Crystal & Theory & Interface separation energy [J m-2] & Shortest interatomic distance across the interface [angstrom] & ΔΦ (Pb relative to TiSe) [eV] \\
\hline
fcc Pb(100) on top of hexagonal TiSe(10$\bar{1}$0) & r2SCAN+rVV10 & 0.858 & 2.93 & -0.242 \\